First-principles data

A neutral vacant Ta site in scandium hafnium tantalum oxide (ScHfTaO6) in P42nm (calculated in a cell of 36 atoms) was studied in DFT (r2SCAN), where its calculated largest gap near EF equals 2.533 eV and its calculated electronic gap between occupied and empty levels equals 0.699 eV. Zn-site In in zinc titanium niobium oxide (ZnTiNb2O8) in P2 (1 in every 4 substituted) was studied in hybrid DFT (HSE06), where its calculated largest gap near EF equals 3.884 eV, its calculated electronic gap between occupied and empty levels equals 0.000 eV, its total spin magnetic moment of the cell equals 1 μB and its largest local magnetic moment (spin contribution) equals 0.138 μB. Within r2SCAN+D3(BJ), Se-site I (6-fold site) in Sb2Se2Te in R3m (1 in every 14 substituted) is found to have a calculated largest gap near EF of 0.550 eV and a calculated electronic gap between occupied and empty levels of 0.000 eV. Within DFT (r2SCAN), a neutral vacant O site (3-fold site) in NiSeO3 in Pnma (calculated in a cell of 40 atoms) (remark: not the ground state) is found to have a calculated largest gap near EF of 0.806 eV and a calculated electronic gap between occupied and empty levels of 0.806 eV. Within MVS, La-site Ba in lanthanum yttrium oxide (LaYO3) in P-6m2 (1 in every 6 substituted) is found to have a calculated largest gap near EF of 2.746 eV and a calculated electronic gap between occupied and empty levels of 0.000 eV. A neutral vacant Te site (next to 3 Sn) in a sheet of tin zinc telluride (SnZnTe2) (calculated in a cell of 36 atoms) was studied in HISS, where its calculated largest gap near EF equals 0.709 eV and its calculated electronic gap between occupied and empty levels equals 0.709 eV. Within hybrid DFT (HSE06), a neutral vacant P site (site 4 of 6) in indium aluminum phosphide (InAl2P3) in P3m1 (calculated in a cell of 48 atoms) is found to have a calculated largest gap near EF of 0.330 eV and a calculated electronic gap between occupied and empty levels of 0.000 eV. Si-site Be (site 1 of 2) in beta-FeSi2 (Be doping level: 3.12%) was studied in DFT (r2SCAN) (remark: doubtful: the moment doesn't fit the electron count, so bands are partly filled on this k-mesh), where its calculated largest gap near EF equals 0.532 eV and its calculated electronic gap between occupied and empty levels equals 0.000 eV. Experimentally, undoped FeSi2 (β, orthorhombic, Cmce) has a band gap of 0.87 eV (298 K, direct). Within hybrid DFT (HSE06), Y-site Mn in yttrium scandium oxide (Y3ScO6) in R-3 (Mn doping level: 16.7%) is found to have a calculated largest gap near EF of 3.263 eV, a calculated electronic gap between occupied and empty levels of 3.263 eV, a total spin magnetic moment of the cell of 4 μB and a largest local magnetic moment (spin contribution) of 3.528 μB. Al-site In in aluminum selenide (Al2Se3) in I41md (1 in every 16 substituted) was studied in hybrid DFT (HSE06), where its calculated largest gap near EF equals 3.273 eV and its calculated electronic gap between occupied and empty levels equals 3.273 eV. Experimentally, undoped Al2Se3 (defect wurtzite, P63mc) has a band gap of 3.1 eV (300 K). Within DD-r2SCANH, Al-site Ga in zinc aluminum telluride (ZnAl2Te4) in P-42m (1 in every 8 substituted) is found to have a calculated largest gap near EF of 2.275 eV and a calculated electronic gap between occupied and empty levels of 2.275 eV. Pt-site Bi in zirconium platinum sulfide (Zr2PtS6) in P-3m1 (1 in every 4 substituted) was studied in rVV10, where its calculated largest gap near EF equals 0.401 eV and its calculated electronic gap between occupied and empty levels equals 0.000 eV. N-site As (2-fold site) in Rb2PtC4N4 in Imma (1 in every 16 substituted) was studied in hybrid DFT (HSE06), where its calculated largest gap near EF equals 3.517 eV and its calculated electronic gap between occupied and empty levels equals 3.517 eV. Neutral O at an interstitial site in zinc gallium tin nitride (ZnGa2SnN4) in I-4 (calculated in a cell of 40 atoms) was studied in DSH, where its calculated largest gap near EF equals 2.205 eV and its calculated electronic gap between occupied and empty levels equals 2.205 eV. Within hybrid DFT (HSE06), Sc4InAlN6 in P2/m is found to have a calculated largest gap near EF of 1.923 eV and a calculated electronic gap between occupied and empty levels of 1.923 eV. Within DFT (r2SCAN), neutral antisite Sn on the S sublattice (next to 3 Sn) in a sheet of tin platinum sulfide (Sn2PtS6) (calculated in a cell of 27 atoms) is found to have a calculated largest gap near EF of 0.485 eV and a calculated electronic gap between occupied and empty levels of 0.485 eV. Within HSE06+D3(BJ), Te-site S (site 3 of 5) in ordered Sb2Se0.5Te2.5 in Cm (1 in every 15 substituted) is found to have a calculated largest gap near EF of 0.349 eV and a calculated electronic gap between occupied and empty levels of 0.349 eV. Within hybrid DFT (HSE06), Au substituting for Cd (site 1 of 5) in Cd5ZnSe6 in P1 (1 in 10) is found to have a calculated largest gap near EF of 1.041 eV and a calculated electronic gap between occupied and empty levels of 0.000 eV. Within optB88-vdW, Sn substituting for As in NaScAs2O7 in C2 (25% Sn) is found to have a calculated largest gap near EF of 3.308 eV and a calculated electronic gap between occupied and empty levels of 0.106 eV. Within revPBE0, 6H-ZnS is found to have a calculated largest gap near EF of 4.219 eV and a calculated electronic gap between occupied and empty levels of 4.219 eV. In the lab, ZnS (P63mc) shows a band gap of 3.84 eV (6H). ordered WS1.5Se0.5 in P1 was studied in HSE06+D3(BJ), where its calculated largest gap near EF equals 1.298 eV and its calculated electronic gap between occupied and empty levels equals 1.298 eV. Within hybrid DFT (HSE06), neutral Xe at an interstitial site in strontium phosphide (Sr3P2) in P-3m1 (calculated in a cell of 30 atoms) is found to have a calculated largest gap near EF of 1.078 eV and a calculated electronic gap between occupied and empty levels of 1.078 eV. ordered CdS0.25Se0.75 in Pmm2 was studied in hybrid DFT (HSE06), where its calculated largest gap near EF equals 1.564 eV and its calculated electronic gap between occupied and empty levels equals 1.564 eV. Within hybrid DFT (HSE06), neutral antisite S on the Te sublattice in ordered Sn0.5Ge0.5S0.5Te0.5 in Pm (calculated in a cell of 32 atoms) is found to have a calculated largest gap near EF of 0.269 eV and a calculated electronic gap between occupied and empty levels of 0.269 eV.